Calculated properties

Al1 O3 Y1 (space group #167) by MACE-MPA-0+D3(BJ) (machine-learned potential) → ΔE_f -3.5 eV per atom; vs experiment: Al1 O3 Y1 (perovskite, Pnma): formation enthalpy -1813.4 kJ/mol, or -3.7589 eV/atom (298 K)
MnFeO3 (space group R3c) by DFT (r2SCAN) (remark: doubtful: it includes the strain energy of another functional's geometry) → ΔE_f -1.8 eV per atom
Hf1 S8 Ti2 Zr1 (space group #89) by DFT (r2SCAN) (remark: doubtful: it includes the strain energy of another functional's geometry) → ΔE_f -1.4 eV per atom
Ga3 In2 P5 (space group #160) by DFT (LDA) (remark: doubtful: it includes the strain energy of another functional's geometry) → ΔE_f -0.3 eV per atom
LiAuS2 (space group P-1), P-1 order with 64% unlike pairs by DFT-PBE → ΔE_f -0.4 eV per atom
Hg5Se2Te3 (space group I-4m2) by DFT (LDA) → ΔE_f -0.2 eV per atom
InGa5P3Sb3 (space group Cm) by DFT-PBEsol → ΔE_f -0.2 eV per atom
cubic GaAs by PBE+D3(BJ) → ΔE_f -0.3 eV per atom; vs experiment: formation enthalpy -71 kJ/mol (298 K)
C1 N1 Y2 (space group #166) by PET-OMat-S (machine-learned potential) → ΔE_f -0.9 eV per atom
Ge1 Sb2 Se2 Te2 (space group #44) by DFT-PBEsol → ΔE_f -0.1 eV per atom
zincblende ScN (space group #216) by MACE-MPA-0 (machine-learned potential) → ΔE_f -1.7 eV per atom; vs experiment: ScN (cubic, Fm-3m): formation enthalpy -313.8 kJ/mol (298 K)
As1 Na1 Zn1 (space group #129) by PET-OMat-S (machine-learned potential) → ΔE_f -0.4 eV per atom